PBEsol on HSE06 geometries run on alpha-quartz silicon(IV) oxide, Au substitutional on Si, charge -2, spin 1/2, about C1 symmetry, nucleus: Si with 4 O at 1.56 to 1.65 Å, 3.35 Å from the atom with the most spin finished: atomic spin population (Voronoi partitioning) = 0.009 electrons
PBEsol on HSE06 geometries run on elemental silicon-I, Y at an interstitial site, charge 0, spin 3/2, about Td symmetry, nucleus: Si with 4 Si at 2.33 to 2.50 Å and 1 Y at 2.84 Å, 2.84 Å from the atom with the most spin, mean of 6 alike (remark: the ground state is unsure; probably depends on the cell's size) finished: atomic spin population (Voronoi partitioning) = 0.110 electrons
r²SCAN on HSE06 geometries run on monoclinic hafnium(IV) oxide, vacant O site neighboring H at an interstitial site, charge -2, spin 1/2, on the O site with 4 Hf at a mean 2.20 Å, about C1 symmetry, nucleus: Hf with 1 H at 1.96 Å and 6 O at 2.10 to 2.31 Å, 3.22 Å from the atom with the most spin finished: atomic spin population (Voronoi partitioning) = 0.149 electrons
HSE06 run on 4H-carborundum, Mg substitutional on Si neighboring a vacant C site, 4H polytype, charge -1, spin 1/2, on the hexagonal site of C and the quasi-cubic site of Si, about Cs symmetry, nucleus: Si with 3 C at 1.87 to 1.91 Å, 3.2 Å from the atom with the most spin, mean of 2 alike finished: atomic spin population (Voronoi partitioning) = 0.095 electrons, atomic s spin population ρ_s (PAW sphere) = 0.007 electrons, p-orbital spin population in the atom's PAW sphere = 0.025 electrons, N_d↑ − N_d↓ in the atom's PAW sphere = 0.006 electrons
HSE06 run on zincblende Si0.5Ge0.5, B substitutional on Ge neighboring H at an interstitial site, an ordered alloy, charge -1, spin 1/2, about C3v symmetry, nucleus: Si with 4 Ge at 2.40 to 2.41 Å, 6.79 Å from the atom with the most spin, mean of 3 alike (remark: this charge is never the stable one; probably depends on the cell's size) finished: atomic spin population (Voronoi partitioning) = 0.001 electrons, atomic s spin population ρ_s (PAW sphere) = 0.001 electrons
HSE06 run on zincblende gallium monophosphide (F-43m), vacant Ga site, charge -2, spin 1/2, about C3v symmetry, nucleus: Ga with 4 P at 2.32 to 2.39 Å, 4.48 Å from the atom with the most spin, mean of 6 alike finished: atomic spin population (Voronoi partitioning) = -0.001 electrons
HSE06 run on anatase TiO2 (I41/amd), Cu on Ti's site, charge 0, spin 3/2, about C2v symmetry, nucleus: Ti with 6 O at 1.88 to 1.98 Å, 3.75 Å from the atom with the most spin, mean of 2 alike (remark: a lower, rearranged state exists) finished: atomic spin population (Voronoi partitioning) = 0.015 electrons, atomic s spin population ρ_s (PAW sphere) = 0.001 electrons, p-orbital spin population in the atom's PAW sphere = 0.003 electrons, N_d↑ − N_d↓ in the atom's PAW sphere = 0.015 electrons
r²SCAN on HSE06 geometries run on wurtzite aluminium nitride, N on the Al site, charge -3, spin 1/2, about C1 symmetry, nucleus: Al with 4 N at 1.81 to 1.90 Å, 2.89 Å from the atom with the most spin finished: atomic spin population (Voronoi partitioning) = 0.016 electrons
HSE06 run on β-trisilicon tetranitride, Ti at an interstitial site, charge +2, spin 1, about S6 symmetry, nucleus: Si with 4 N at 1.72 to 1.78 Å, 3.47 Å from the atom with the most spin, mean of 6 alike finished: atomic spin population (Voronoi partitioning) = 0.002 electrons, atomic s spin population ρ_s (PAW sphere) = 0.001 electrons, p-orbital spin population in the atom's PAW sphere = 0.001 electrons
PBEsol on HSE06 geometries run on sinoite (disilicon dinitride oxide), C substitutional on N neighboring a vacant N site, charge +3, spin 1/2, about C1 symmetry, nucleus: Si with 1 O at 1.61 Å, 2 N at 1.71 to 1.72 Å and 1 C at 1.81 Å, 1.81 Å from the atom with the most spin finished: atomic spin population (Voronoi partitioning) = 0.009 electrons
HSE06 run on hafnium(IV) silicate (I4_1/amd), H at an interstitial site neighboring H at an interstitial site, charge -1, spin 1/2, about C2 symmetry, nucleus: Si with 2 H at 1.58 Å and 4 O at 1.70 to 1.74 Å, 1.58 Å from the atom with the most spin (remark: this charge is never the stable one) finished: atomic spin population (Voronoi partitioning) = 0.056 electrons, atomic s spin population ρ_s (PAW sphere) = -0.002 electrons, p-orbital spin population in the atom's PAW sphere = 0.031 electrons, N_d↑ − N_d↓ in the atom's PAW sphere = 0.038 electrons
DD-PBE0 on HSE06 geometries run on hexagonal lanthanum sesquioxide, Al substitutional on La, charge -1, spin 1/2, about Cs symmetry, nucleus: La with 7 O at 2.41 to 2.94 Å, with the most spin, mean of 2 alike (remark: the cell is far too small for this state) finished: atomic spin population (Voronoi partitioning) = 0.113 electrons